Simulation summary

crystal & space group & case & theory & remark & result \\
\hline
monoclinic HfO2 & - & tin–titanium complex (Sn_Hf–Ti_Hf), charge 0, atom: O with 1 Sn at 2.02 Å, 1 Hf at 2.04 Å and 1 Ti at 2.05 Å, 2.0 Å from the defect & PBEsol ΔSCF on r2SCAN geometries & such values missed their lab check & core-level O 1s binding-energy shift (relative to the same site in the perfect crystal) 0.04 eV; core-level O 1s binding-energy shift (relative to the mean over O's sites in the perfect crystal) -0.20 eV \\
HfZrO4 & Pc & La on Zr's site next to N on O's site, polar orthorhombic phase, Hf and Zr in alternate (001) planes, charge +2, on the O site with 2 Hf at 2.04 to 2.13 Å and 1 Zr at 2.17 Å, atom: O with 1 N at 1.48 Å, 2 Hf at 2.11 to 2.78 Å and 1 Zr at 2.35 Å, 1.5 Å from the defect & HSE06 ΔSCF on r2SCAN geometries & such values missed their lab check & core-level O 1s binding-energy shift (relative to the same site in the perfect crystal) 2.74 eV; core-level O 1s binding-energy shift (relative to the mean over O's sites in the perfect crystal) 2.50 eV \\
non-crystalline In–Ga–Zn oxide with [In]:[Ga]:[Zn] = 1:2:1 & - & O atom (neighbours Ga at 1.77 Å (which has 3 O), Zn at 1.98 Å (4 O), In at 2.10 Å (5 O); 3.03 Å from the defect) at an O vacancy (charge 0; the missing O was bonded to 1 In and 2 Ga; nearest metals Ga at 1.6 Å, In at 1.9 Å, Ga at 2.4 Å, Zn at 2.8 Å and In at 3.6 Å) & r2SCAN ΔSCF & not checked against measurements; a learned potential made the glass & core-level O 1s binding-energy shift (relative to its element's mean in the defect-free film) 0.09 eV \\
non-crystalline HfO2 layer over a non-crystalline InGaZnO4 underlayer & - & O atom (bonded to 1 Zn at 1.95 Å and 2 In at 2.01 to 2.06 Å; 5.6 Å from the defect's centre; 4.5 Å into the amorphous InGaZnO4 from the other interface) at an O vacancy (charge 0; 6.3 Å into the amorphous InGaZnO4 from the interface) in a stack & r2SCAN ΔSCF on HSE06 geometries & atoms' shifts narrowly missed their lab check; one small model of the interface; includes a wider rearrangement of the stack & core-level O 1s binding-energy shift (relative to the mean line inside the amorphous InGaZnO4 without the defect) -0.82 eV \\
non-crystalline In-Ga oxide of metal composition In:Ga = 1:2 & - & O atom (of a hydroxyl; neighbours Ga at 2.02 Å (which has 6 O), In at 2.26 Å (5 O), In at 2.35 Å (7 O); H at 0.994 Å; 0.99 Å from the defect) at interstitial H (charge -1; as a hydroxyl; nearest metals Ga at 2.3 Å, Ga at 2.5 Å, In at 2.5 Å, Ga at 2.9 Å and In at 3.0 Å) & r2SCAN ΔSCF & a learned potential made the glass; metals trap two of the electrons, and in HSE06 such forms are almost never as stable as charge +1; includes a lasting rearrangement of the glass; without the cell's charged background, about 0.2 eV higher per unit of positive charge & core-level O 1s binding-energy shift (relative to its element's mean in the defect-free film) 0.90 eV \\
non-crystalline In–Ga–Zn oxide with [In]:[Ga]:[Zn] = 5:1:3 & - & O atom (of a hydroxyl; neighbours Zn at 2.05 Å (which has 5 O), In at 2.15 Å (5 O), In at 2.21 Å (5 O); H at 0.995 Å; 0.99 Å from the defect) at interstitial H (charge -1; as a hydroxyl; nearest metals In at 2.5 Å, In at 2.5 Å, Zn at 2.5 Å, In at 2.6 Å and In at 2.7 Å) & LAK ΔSCF on r2SCAN geometries & a learned potential made the glass; it may ionize in a larger cell; metals trap two of the electrons, and in HSE06 such forms are almost never as stable as charge +1; includes a lasting rearrangement of the glass; without the cell's charged background, about 0.2 eV higher per unit of positive charge & core-level O 1s binding-energy shift (relative to its element's mean in the defect-free film) 1.35 eV \\
non-crystalline In–Ga–Zn oxide with [In]:[Ga]:[Zn] = 1:4:1 & - & O atom (neighbours Ga at 1.91 Å (which has 4 O), Ga at 1.92 Å (5 O), Ga at 2.02 Å (5 O), Zn at 2.04 Å (3 O); 2.34 Å from the defect) at an O vacancy holding two H (charge 0; as two H on metals; the missing O was bonded to 1 In, 1 Ga and 2 Zn; nearest metals Zn at 1.9 Å, Zn at 2.0 Å, In at 2.2 Å, Ga at 2.3 Å and Ga at 3.6 Å) & r2SCAN ΔSCF & not checked against measurements; a learned potential made the glass; includes a lasting rearrangement of the glass & core-level O 1s binding-energy shift (relative to its element's mean in the defect-free film) 0.89 eV \\
a-Al2O3 on (-201)-oriented β-Ga2O3 & - & O atom (bonded to 3 Al at 1.71 to 1.95 Å; 2.1 Å from the defect's centre; 0.9 Å into the amorphous Al2O3 from the interface) at an O vacancy (charge +2; 1.9 Å into the amorphous Al2O3 from the interface) in a stack & PBEsol ΔSCF on HSE06 geometries & atoms' shifts narrowly missed their lab check; one small model of the interface; the glass has partly ordered; includes this model's interface dipole & core-level O 1s binding-energy shift (relative to the mean line inside the β-Ga2O3 without the defect) 0.78 eV; initial-state part of the O 1s shift (relative to the mean line inside the β-Ga2O3 without the defect) -0.08 eV; final-state (screening) part of the O 1s shift (relative to the mean line inside the β-Ga2O3 without the defect) 0.86 eV \\